Simulation summary

At the LDA level, Ru₂B₃C [Fmm2, orthorhombic] shows a cell volume per atom of 9 Å³ per atom. According to BEEF-vdW, a (100)-oriented film of BaAu₄As₂ (slab thickness of about 12 Å, indexed in the ordered cell, Au atoms nearest the surface replaced with Ag) has a density of states within about 0.2 eV of the Fermi energy of 0.231 states/eV per atom.